First-principles data

Q: What does HSE06 on r²SCAN geometries give for an O atom (bonded to 2 Ga; to 3 Ga without the defect; 1.52 Å from the defect) at interstitial H (charge +1; as a hydroxyl; nearest metals Ga at 2.3 Å, Ga at 2.3 Å, Ga at 2.5 Å, Ga at 2.5 Å and Ga at 3.1 Å) in am-Ga2O3 (remark: such values missed their lab check; a learned potential made the glass)?
A: The ¹⁷O quadrupolar coupling constant C_Q is -5.54 MHz.

Q: What does r2SCAN meta-GGA give for an O atom (bonded to 1 In, 2 Ga and 1 Zn; 2.83 Å from the defect) at an O vacancy (charge +2; the missing O was bonded to 1 Ga and 3 Zn; nearest metals Zn at 1.7 Å, Ga at 2.3 Å, Ga at 2.6 Å, Zn at 2.8 Å and Zn at 2.8 Å) in a-In–Ga–Zn–O with cation ratio In:Ga:Zn = 1:3:6 (remark: such values missed their lab check; a learned potential made the glass; includes a lasting rearrangement of the glass)?
A: The ¹⁷O quadrupolar coupling constant C_Q is -1.91 MHz and the quadrupolar asymmetry is 0.64.

Task: estimate the r2SCAN meta-GGA result for a Zn atom (bonded to 4 O; 2.85 Å from the defect) at interstitial H (charge +1; as a hydroxyl; nearest metals Zn at 2.3 Å, Zn at 2.3 Å, Zn at 2.6 Å, Zn at 2.9 Å and In at 3.0 Å) in amorphous In-Zn oxide (In:Zn = 1:1) (remark: such values missed their lab check; a learned potential made the glass; the sign means little, as η is near 1).
Answer: ⁶⁷Zn quadrupolar coupling constant C_Q 21.1 MHz and quadrupolar asymmetry 0.90

Q: What does RPBE//rev-vdW-DF2 give for the deposition reaction Co2(CO)8 + SiH2Cl2 → Co2Si + 8 CO + 2 HCl (solid Co2Si, all other species gaseous) (remark: this method missed its lab check, putting depositions too far uphill)?
A: The electronic reaction energy ΔE_r is 5.54 eV, the thermodynamic driving force as ΔG of reaction at 200 °C, each gas at 1 bar is -0.34 eV, the thermodynamic driving force as ΔG of reaction at 300 °C, each gas at 1 bar is -1.46 eV and the thermodynamic driving force as ΔG of reaction at 400 °C, each gas at 1 bar is -2.56 eV.

Task: estimate the r2SCAN meta-GGA result for an Rh atom dissolved interstitially in amorphous SnO2 (in charge state +3, E_F = (E_VBM + E_CBM)/2, averaged over the most favourable site per cell) (remark: not checked against measurements; a learned potential made the glass; charge or spin leaves the guest in some cells).
Answer: insertion energy relative to bulk Rh -1.74 eV and solution energy relative to a free Rh atom -7.14 eV

Q: What does r²SCAN+rVV10 give for the band of the Ge-Si stretch of SiH3 bonded to Ge (one mode per cell) at the reacting site after the step SiH4(g) → SiH3* + H* (at neighbouring atoms of two dimers in one row (bare Si and bare Ge)) on clean Si(001)-(2×1) surface (supercell cross-section 2.4 nm²) (remark: the product may have lower forms)?
A: The vibrational frequency in the harmonic approximation is 352 cm-1 and the harmonic frequency of the deuterated isotopologue (D replacing H) is 340 cm-1.

Q: What does HSE06 hybrid DFT give for La on Si's site in Si2CN4 [Aea2] (remark: less sure for a partly filled d or f shell; the host's gap may be too narrow; not checked against measurements)?
A: The ε(3+/+) − E_v is 0.34 eV, the E_c − ε(3+/+) is 5.44 eV, the ε(+/0) − E_v is 0.35 eV and the E_c − ε(+/0) is 5.43 eV.

Task: estimate the r²SCAN+rVV10//rev-vdW-DF2 result for the reaction Al(C2H5)2* + CuI* → Al(C2H5)2I* + Cu* on Al/Cu-terminated θ-CuAl2(101) (remark: the same calculation in rev-vdW-DF2 missed its lab check).
Answer: E_a relative to separately adsorbed reactants 0.10 eV

Task: estimate the HSE06 hybrid DFT result for hydrogen interstitial (H_i) in a-In-Si-Zn-O with In:Si:Zn = 3:1:2 (N = 145 atoms, sample 4) (remark: a learned potential made the glass; the activation energy is too high, to judge by measurements on In-Ga-Zn oxides).
Answer: long-range migration barrier from the lowest-energy site, charge state +1 1.16 eV

Task: estimate the HSE06 on r²SCAN geometries result for a Zn atom (bonded to 3 O and 1 H; to 4 O without the defect; 1.67 Å from the defect) at an O vacancy holding one H (charge +1; as H on metal; the missing O was bonded to 1 Ga and 2 Zn; nearest metals Zn at 1.7 Å, Zn at 2.0 Å, Ga at 2.9 Å, Ga at 3.0 Å and Ga at 3.4 Å) in amorphous Ga-Zn-O with Ga:Zn = 1:1 (remark: such values missed their lab check; a learned potential made the glass).
Answer: ⁶⁷Zn quadrupolar coupling constant C_Q 26.7 MHz

Task: estimate the r2SCAN meta-GGA result for a Zn atom (bonded to 4 O; 3.21 Å from the defect) at interstitial H (charge -1; as H on metal; nearest metals Ga at 1.8 Å, In at 1.9 Å, Ga at 2.8 Å, Ga at 3.0 Å and Zn at 3.2 Å) in amorphous In-Ga-Zn oxide (In:Ga:Zn = 1:4:1) (remark: such values missed their lab check; a learned potential made the glass; usually not the lowest form at this charge).
Answer: ⁶⁷Zn quadrupolar coupling constant C_Q 20.1 MHz and quadrupolar asymmetry 0.52

Task: estimate the rev-vdW-DF2 result for SiH3SiHSiH3 adsorbed on a silicon-terminated NiSi2(111) slab precovered with 15.6 nickel atoms per nm² (cell cross-section 1.15 nm^2) (remark: the surface itself rearranges; an adsorbate has partly split; an adsorbed state may be short-lived).
Answer: net atoms-in-molecules (AIM) charge of the adsorbate 0.39 e, ΔWF on adsorption -0.31 eV and top harmonic vibrational frequency of the adsorbed species 2174 cm-1

Q: What does B2GP-PLYP-D3(BJ)//ωB97X-D3(BJ) give for the gas-phase dissociative electron attachment e⁻ + Zn(dmp)2 → Zn(dmp) + dmp⁻ (dmp: 3-dimethylaminopropyl) (remark: not checked against measurements)?
A: The thermochemical threshold E_th(0 K) is 3.38 eV.

Task: estimate the r²SCAN + defect scattering theory result for the rearranged defect that began as C on Ca's site in Al2Ca [Fd-3m] (remark: not checked against measurements; a host atom left its site as it relaxed).
Answer: specific residual resistivity (dilute limit) 32.0 μΩ cm per at.%

Task: estimate the PBE0-D3(BJ) on r²SCAN+rVV10 geometries result for the reaction Si-O + H2 → Si-H + H-O of one molecule with one Si-O bond in Zn2SiO4 in non-crystalline form (lowest obtained in a survey of bonds of the same type) (remark: the same calculation in r2SCAN+rVV10 missed its lab check on reaction energies; a learned potential made the glass; the search is unsure in glasses with a metal; reducing the cations instead may be far more favourable).
Answer: ΔE_r with respect to the isolated gas molecule and the empty glass host (exothermic if < 0) 0.16 eV

Task: estimate the r²SCAN ΔSCF on r²SCAN+rVV10 geometries result for a C atom (bonded to 3 C) of intact adsorbed (1,3-cyclohexadiene)(methylcyclopentadienyl)iridium on bare Cu(111) (coverage 0.67 per nm²) (remark: its lab check passed, but had no case like this; partly dissociated, with a bond stretched by over 18%).
Answer: C 1s BE (vs. E_F, one-point calibration to experiment) 284.07 eV